Computed values

[MS-PBEl] monoclinic ordered In0.5Al0.5BN2 (Pm), on the lattice of GaAlB2N4: computed bandgap = 2.91 eV
[r2SCAN+SOC] VRuBi (F-43m): computed bandgap = 0.42 eV